Computed values

## amorphous In-Zn mixed oxide with a molar In-to-Zn ratio of 1:5, O atom (bonded to 4 Zn; 3.36 Å from the defect) at an O vacancy (charge 0; the missing O was bonded to 4 Zn; nearest metals Zn at 1.6 Å, Zn at 1.7 Å, Zn at 1.8 Å, Zn at 2.0 Å and Zn at 3.4 Å)
DFT (r2SCAN) results
remark: such values missed their lab check; a learned potential made the glass
quadrupole coupling C_Q of ¹⁷O: -1.48 MHz
field-gradient asymmetry η: 0.39

## amorphous In-Ga-Zn-O (In:Ga:Zn = 1:2:1), O atom (bonded to 2 Ga and 1 Zn at 1.85 to 1.91 Å), defect-free, melt-quenched sample 6
r2SCAN with semicore states results
remark: such values missed their lab check; a learned potential made the glass
quadrupole coupling C_Q of ¹⁷O: 4.88 MHz

## amorphous In-Ga mixed oxide with a molar In-to-Ga ratio of 1:5, O atom (bonded to 3 In and 1 Ga at 1.88 to 2.44 Å), defect-free, melt-quenched sample 7
r2SCAN with semicore states results
remark: such values missed their lab check; a learned potential made the glass
quadrupole coupling C_Q of ¹⁷O: 3.15 MHz

## amorphous In-Ga-Zn oxide (In:Ga:Zn = 1:4:1), O atom (bonded to 4 Ga; 3.94 Å from the defect) at an O vacancy holding one H (charge +1; as H on metal; the missing O was bonded to 2 Ga and 1 Zn; nearest metals Ga at 1.7 Å, Ga at 2.2 Å, Zn at 2.7 Å, Ga at 2.9 Å and Ga at 3.5 Å)
HSE06 on r2SCAN geometries results
remark: such values missed their lab check; a learned potential made the glass
quadrupole coupling C_Q of ¹⁷O: 1.83 MHz

## amorphous Ga-Zn oxide (Ga:Zn = 2:1), O atom (bonded to 3 Ga; 2.64 Å from the defect) at an O vacancy holding one H (charge +1; as H on metal; the missing O was bonded to 2 Ga and 1 Zn; nearest metals Ga at 1.6 Å, Zn at 2.4 Å, Ga at 2.4 Å, Ga at 3.1 Å and Ga at 3.1 Å)
HSE06 on r2SCAN geometries results
remark: such values missed their lab check; a learned potential made the glass
quadrupole coupling C_Q of ¹⁷O: 5.16 MHz

## amorphous In-Zn oxide (In:Zn = 1:2), O atom (bonded to 1 In and 3 Zn at 1.97 to 2.44 Å), defect-free, quenched sample 3
r2SCAN with semicore states results
remark: such values missed their lab check; a learned potential made the glass
quadrupole coupling C_Q of ¹⁷O: 2.68 MHz

## amorphous In-Ga-Zn-O (In:Ga:Zn = 10:1:1), O atom (bonded to 4 In; 3.92 Å from the defect) at interstitial H (charge -1; as H on metal; nearest metals In at 1.9 Å, In at 2.0 Å, Zn at 2.5 Å, In at 3.0 Å and In at 3.6 Å)
LAK on r2SCAN geometries results
remark: such values missed their lab check; a learned potential made the glass; usually not the lowest form at this charge
quadrupole coupling C_Q of ¹⁷O: 2.58 MHz

## amorphous Ga-Zn oxide (Ga:Zn = 1:1), O atom (bonded to 1 Ga and 2 Zn at 1.80 to 1.96 Å) (the lower in coupling of 2 such), defect-free, quenched sample 7
r2SCAN with semicore states results
remark: such values missed their lab check; a learned potential made the glass; the sign means little, as η is near 1
quadrupole coupling C_Q of ¹⁷O: 4.16 MHz

## amorphous In-Ga-Zn-O (In:Ga:Zn = 5:1:3), O atom (bonded to 2 In and 2 Zn at 2.01 to 2.18 Å), defect-free, melt-quenched sample 5
r2SCAN with semicore states results
remark: such values missed their lab check; a learned potential made the glass
quadrupole coupling C_Q of ¹⁷O: 1.87 MHz

## amorphous In-Ga mixed oxide with a molar In-to-Ga ratio of 1:2, O atom (bonded to 2 In and 1 Ga; 3.89 Å from the defect) at an O vacancy (charge 0; the missing O was bonded to 3 Ga; nearest metals Ga at 1.5 Å, In at 2.2 Å, Ga at 2.8 Å, Ga at 2.9 Å and Ga at 3.4 Å)
DFT (r2SCAN) results
remark: such values missed their lab check; a learned potential made the glass
quadrupole coupling C_Q of ¹⁷O: 5.93 MHz
field-gradient asymmetry η: 0.20

## amorphous Ga-Zn mixed oxide with a molar Ga-to-Zn ratio of 5:1, O atom (bonded to 2 Ga and 1 Zn at 1.82 to 2.01 Å), defect-free, melt-quenched sample 5
r2SCAN with semicore states results
remark: such values missed their lab check; a learned potential made the glass
quadrupole coupling C_Q of ¹⁷O: 5.36 MHz

## amorphous In-Zn mixed oxide with a molar In-to-Zn ratio of 1:1, O atom (bonded to 3 In and 1 Zn; 3.79 Å from the defect) at interstitial H (charge +1; as a hydroxyl; nearest metals In at 2.6 Å, In at 2.7 Å, In at 2.8 Å, Zn at 3.0 Å and In at 3.1 Å)
DFT (r2SCAN) results
remark: such values missed their lab check; a learned potential made the glass
quadrupole coupling C_Q of ¹⁷O: -2.07 MHz
field-gradient asymmetry η: 0.69

## amorphous Ga-Zn oxide (Ga:Zn = 1:2), O atom (bonded to 1 Ga and 3 Zn; 3.15 Å from the defect) (the lower in coupling of 2 such) at an O vacancy (charge 0; the missing O was bonded to 1 Ga and 3 Zn; nearest metals Zn at 1.4 Å, Zn at 1.8 Å, Zn at 1.8 Å, Ga at 3.2 Å and Zn at 3.2 Å)
DFT (r2SCAN) results
remark: such values missed their lab check; a learned potential made the glass; includes a lasting rearrangement of the glass; the sign means little, as η is near 1
quadrupole coupling C_Q of ¹⁷O: -2.79 MHz
field-gradient asymmetry η: 0.98

## amorphous In-Ga-Zn oxide (In:Ga:Zn = 2:3:1), O atom (bonded to 1 In and 2 Ga; to 2 In and 2 Ga without the defect; 3.14 Å from the defect) at an O vacancy holding one H (charge +1; as H on metal; the missing O was bonded to 3 In; nearest metals In at 2.0 Å, In at 2.1 Å, In at 2.4 Å, Ga at 3.1 Å and Zn at 3.3 Å)
DFT (r2SCAN) results
remark: such values missed their lab check; a learned potential made the glass
quadrupole coupling C_Q of ¹⁷O: 4.90 MHz
field-gradient asymmetry η: 0.47

## amorphous In-Ga-Zn-O (In:Ga:Zn = 2:1:3), O atom (bonded to 1 In and 2 Zn at 1.89 to 2.07 Å), defect-free, melt-quenched sample 5
r2SCAN with semicore states results
remark: such values missed their lab check; a learned potential made the glass
quadrupole coupling C_Q of ¹⁷O: 4.08 MHz

## amorphous-phase Ga2O3, O atom (bonded to 2 Ga at 1.84 to 1.90 Å), defect-free, melt-quenched sample 6
LAK on r2SCAN geometries results
remark: such values missed their lab check; a learned potential made the glass
quadrupole coupling C_Q of ¹⁷O: -4.48 MHz

## amorphous In-Ga-Zn-O (In:Ga:Zn = 3:1:1), O atom (bonded to 3 In and 1 Zn; 3.31 Å from the defect) at interstitial H (charge -1; as H on metal; nearest metals Ga at 1.8 Å, In at 1.9 Å, Zn at 3.0 Å, In at 3.4 Å and In at 3.4 Å)
LAK on r2SCAN geometries results
remark: such values missed their lab check; a learned potential made the glass; usually not the lowest form at this charge
quadrupole coupling C_Q of ¹⁷O: -1.90 MHz

## amorphous InGaZnO4 quenched at 3 K/ps, O atom (bonded to 1 In, 1 Ga and 1 Zn; 3.60 Å from the defect) at interstitial H (charge -1; as H on metal; nearest metals Zn at 1.6 Å, Ga at 1.7 Å, Zn at 3.0 Å, Ga at 3.2 Å and In at 3.3 Å)
HSE06 on r2SCAN geometries results
remark: such values missed their lab check; a learned potential made the glass; usually not the lowest form at this charge
quadrupole coupling C_Q of ¹⁷O: 5.33 MHz

## amorphous In-Ga-Zn-O (In:Ga:Zn = 2:1:1), O atom (bonded to 1 In, 2 Ga and 1 Zn at 1.85 to 2.29 Å), defect-free, melt-quenched sample 8
LAK on r2SCAN geometries results
remark: such values missed their lab check; a learned potential made the glass
quadrupole coupling C_Q of ¹⁷O: -2.97 MHz

## amorphous In-Zn mixed oxide with a molar In-to-Zn ratio of 2:1, O atom (bonded to 4 In; to 3 In without the defect; 2.58 Å from the defect) at an O vacancy holding two H (charge 0; as two H on metals; the missing O was bonded to 3 In and 1 Zn; nearest metals In at 2.0 Å, In at 2.1 Å, In at 2.4 Å, Zn at 2.7 Å and In at 3.3 Å)
DFT (r2SCAN) results
remark: such values missed their lab check; a learned potential made the glass
quadrupole coupling C_Q of ¹⁷O: 2.51 MHz
field-gradient asymmetry η: 0.32

## amorphous In-Ga-Zn-O (In:Ga:Zn = 4:1:1), O atom (bonded to 2 In and 2 Ga at 1.87 to 2.26 Å), defect-free, melt-quenched sample 5
LAK on r2SCAN geometries results
remark: such values missed their lab check; a learned potential made the glass; the sign means little, as η is near 1
quadrupole coupling C_Q of ¹⁷O: 0.84 MHz

## amorphous Ga-Zn mixed oxide with a molar Ga-to-Zn ratio of 1:5, O atom (bonded to 4 Zn; 2.83 Å from the defect) at an O vacancy (charge +2; the missing O was bonded to 4 Zn; nearest metals Zn at 2.3 Å, Zn at 2.4 Å, Zn at 2.6 Å, Zn at 3.3 Å and Zn at 3.4 Å)
LAK on r2SCAN geometries results
remark: such values missed their lab check; a learned potential made the glass; the sign means little, as η is near 1
quadrupole coupling C_Q of ¹⁷O: 2.20 MHz

## amorphous In-Zn mixed oxide with a molar In-to-Zn ratio of 5:1, O atom (neighbours Zn at 1.98 Å (which has 4 O), In at 2.11 Å (5 O), In at 2.22 Å (6 O), In at 2.26 Å (4 O); 2.67 Å from the defect) at an O vacancy holding one H (charge +1; as H on metal; the missing O was bonded to 4 In; nearest metals In at 2.0 Å, In at 2.4 Å, In at 2.4 Å, In at 2.9 Å and In at 3.4 Å)
LAK on r2SCAN geometries results
remark: such values missed their lab check; a learned potential made the glass
quadrupole coupling C_Q of ¹⁷O: -2.39 MHz
field-gradient asymmetry η: 0.30

## amorphous In-Ga-Zn oxide (In:Ga:Zn = 1:3:6), O atom (bonded to 1 Ga and 3 Zn; 3.04 Å from the defect) at an O vacancy holding one H (charge +1; as H on metal; the missing O was bonded to 1 In, 1 Ga and 2 Zn; nearest metals Zn at 1.9 Å, Zn at 2.0 Å, Ga at 2.4 Å, In at 2.4 Å and Zn at 2.9 Å)
HSE06 on r2SCAN geometries results
remark: such values missed their lab check; a learned potential made the glass
quadrupole coupling C_Q of ¹⁷O: 4.07 MHz